Simulation summary

At the DFT (PBE) level, an ultrathin sheet of NbS2Cl2 (No. 12) (layer number N = 1) shows a valence band maximum below the vacuum level of 5.61 eV.
At the DFT (PBE) level, the (110) surface of LaH3 (Fm-3m) (11.8 Å film) shows a slab thickness between the outermost nuclei of 10.39 Å and a shortest interatomic distance of 2.255 Å.
At the PET-OMat-S (machine-learned potential) level, Sn4Se2TeS (No. 12) shows an incompressibility of 46 GPa.
At the LAK level, CdZnAl3GaO8 (R3m) (remark: doubtful: it includes the strain energy of another functional's geometry) shows a formation energy from the elements of -2.63 eV per atom.